NaAu4Ga2 (space group P2_1/c, No. 14) | DFT (r2SCAN) | lowest plasmon energy: 10.11 eV
LaFeC2 (space group Amm2, No. 38) | DFT (r2SCAN) (remark: With all its spins parallel, the crystal lies 116 meV per spin above this order in r2SCAN, which is far more than in the model. So its spins don't follow the model, and none of these values can be relied on) | paramagnetic Curie temperature θp: -37 K
Ni2IrSi (space group P4/mmm) | DFT (r2SCAN) | Vzz(Ni): 2.05 ×10²¹ V/m² | Vzz(Ir): -22.6 ×10²¹ V/m² | (Vxx − Vyy)/Vzz at the Ir site: 0.00
Sb2SeS2 (space group C2/m, No. 12), holes | HSE06 + spin-orbit coupling | maximum power factor divided by relaxation time at 300 K: 8.5 ×10¹⁰ W/(m K² s)
poitevinite (CuSO4·H2O), T/K = 300 | DFT (r2SCAN) | 4ph percentage of the scattering rate of heat-carrying modes: 14 | wave-like tunneling share of κL in percent: 12
NbRhIrZn (space group I-4m2) | DFT (r2SCAN) | highest nuclear quadrupole resonance frequency of zinc: 0.109 MHz
LiAuSn (space group P63/mmc) | DFT (r2SCAN) | Vzz(Au): 19.4 ×10²¹ V/m² | (Vxx − Vyy)/Vzz at the Au site: 0.00 | abs(CQ) for Au: 256 MHz | highest nuclear quadrupole resonance frequency of gold: 128 MHz
AgAuBi6 (space group R-3) | r2SCAN+rVV10 | Vzz(Au): 11.8 ×10²¹ V/m² | (Vxx − Vyy)/Vzz at the Au site: 0.00 | abs(CQ) for Au: 156 MHz | highest nuclear quadrupole resonance frequency of gold: 78.2 MHz
LaSn (space group Cmcm, No. 63) | DFT (r2SCAN) | ΔEf: -0.9 eV per atom
La2IrAgGa (space group P2_1/m, No. 11) | DFT (r2SCAN) | Vzz(Ir): 29.4 ×10²¹ V/m² | (Vxx − Vyy)/Vzz at the Ir site: 0.81 | abs(CQ) for Ir: 579 MHz | highest nuclear quadrupole resonance frequency of iridium: 320 MHz
FeCoNiIr (space group Pmmm, No. 47) | DFT (r2SCAN) | (Vxx − Vyy)/Vzz at the Ni site: 0.01 | Vzz(Ir): 3.89 ×10²¹ V/m² | (Vxx − Vyy)/Vzz at the Ir site: 0.47
R-3m YOF (0001)/R-3m Ge4As2Te7 (0001) heterojunction | r2SCAN+rVV10 with HSE06 band edges (remark: this method missed its lab check) | conduction band discontinuity ΔEc (positive if higher in YOF): 3.37 eV
Y2ZnS4 (space group Pnma, No. 62), holes | HSE06 + spin-orbit coupling | maximum power factor divided by relaxation time at 900 K: 26 ×10¹⁰ W/(m K² s)
Mn3PtTe8 (space group R-3m, No. 166) | r2SCAN + spin-orbit coupling | orbital moment μL of Mn for spins parallel to the c axis: 0.053 Bohr magnetons
CoSO4·H2O (space group C2/c), at 300 K | r2SCAN+U | lattice heat conductivity: 4.1 W/(m·K) | monoisotopic lattice thermal conductivity: 4.1 W/(m·K) | κ_lat (grain size 100 nm): 3.3 W/(m·K) | lattice contribution to the thermal diffusivity: 1.7 mm²/s | heat-capacity-weighted anharmonic linewidth-to-frequency ratio in percent: 2.4
Cmcm ZrSi2 (001) on a R3c LiNbO3 (11-20) substrate | r2SCAN+rVV10 with HSE06 band edges (remark: this method failed a lab check: a barrier's change between two metals on one substrate) | electron Schottky barrier: 0.54 eV | hole Schottky barrier: 4.44 eV
Mg(IO3)2 (space group P21) | DFT (r2SCAN) | electron polaron mass: 3.3 m₀ | hole-polaron mass m_pol: 18 m₀
La8Pd4O21 (space group P6_3cm, No. 185) | hybrid DFT (HSE06) | highest O on-site moment magnitude within atom-centered spheres: 0.28 Bohr magnetons | highest Pd on-site moment magnitude within atom-centered spheres: 0.15 Bohr magnetons
V3O7 (space group P2_1, No. 4) | r2SCAN+U | b-axis electron effective mass: 1.6 m₀ | effective mass mn* for electrons 12° away from the a axis: 1.9 m₀ | effective electron mass at 12° to the ab-plane normal: 5.1 m₀
LaBi6O4(PO4)4 (space group P-1) | DFT (r2SCAN) | nearest-neighbour bond length d(P–O): 1.53 Å | nearest-neighbour bond length d(Bi–O): 2.18 Å | nearest-neighbour bond length d(La–O): 2.48 Å
orthorhombic SrHfO3 (space group Pnma, No. 62), O(i), at the chemical potential limit most favorable to the defect | r2SCAN with HSE06 band edges (remark: further charges may be stable) | energy of defect formation with the Fermi level at the gap centre: 1.66 eV
YSc5N6 (space group C2/m), Cr on Sc's site, site 4h at 0 0.17 0.5, in the growth that favours it most | r2SCAN with HSE06 band edges | defect formation energy at the valence band maximum (q = +3): 0.01 eV | defect formation energy at the valence band maximum (q = +2): 0.08 eV
rosiaite-type CaSb2O6, W(Sb), at the chemical potential limit most favorable to the defect | r2SCAN with HSE06 band edges | energy of defect formation with the Fermi level at the gap centre: 0.23 eV
PdIrSe6 (space group P-1, No. 2), 193Ir Mössbauer spectrum | r2SCAN+rVV10 | Mössbauer quadrupole splitting of iridium: 1.31 mm/s | Vzz(Ir): 7.68 ×10²¹ V/m² | (Vxx − Vyy)/Vzz at the Ir site: 0.82
LaHBr2 (space group P63/mmc), electrons | HSE06 + spin-orbit coupling | maximum power factor divided by relaxation time at 300 K: 7.6 ×10¹⁰ W/(m K² s) | maximum power factor divided by relaxation time at 600 K: 30 ×10¹⁰ W/(m K² s) | maximum power factor divided by relaxation time at 900 K: 53 ×10¹⁰ W/(m K² s)
Ca5SbP2 (space group I4/mcm, No. 140) | r2SCAN+rVV10 | mean atomic volume: 27 Å³/atom
ordered Ba2Mg0.5Zn0.5 (space group P4/mmm, No. 123) | DFT (r2SCAN) | mean Bader atomic volume of barium: 45.5 Å3 | mean Bader atomic volume of magnesium: 53.2 Å3 | mean Bader atomic volume of zinc: 47.5 Å3
Zr2Fe2Ge2C (space group C2/m) | r2SCAN + spin-orbit coupling | magnetocrystalline anisotropy constant: 0.11 MJ/m³ | MAE: 0.036 meV per magnetic atom
Ag5Au6Ge (space group Immm, No. 71) | DFT (r2SCAN) | (Vxx − Vyy)/Vzz at the Ge site: 0.08
half-Heusler VRuSb (space group F-43m), electrons | HSE06 + spin-orbit coupling | maximum power factor divided by relaxation time at 300 K: 27 ×10¹⁰ W/(m K² s) | maximum power factor divided by relaxation time at 600 K: 75 ×10¹⁰ W/(m K² s) | maximum power factor divided by relaxation time at 900 K: 110 ×10¹⁰ W/(m K² s)
EuIr2B2 (space group Fddd, No. 70), 193Ir Mössbauer spectrum | DFT (r2SCAN) | Mössbauer quadrupole splitting of iridium: 4.64 mm/s | Vzz(Ir): 29.9 ×10²¹ V/m² | (Vxx − Vyy)/Vzz at the Ir site: 0.16
RbTlRhF6 (space group P312, No. 149) | r2SCAN shifted to the HSE06 gap | direct absorption coefficient at 589 nm: 0.0093 per μm | maximum theoretical PV efficiency for a 0.5-micrometer-thick absorber (direct absorption only): 7.1 %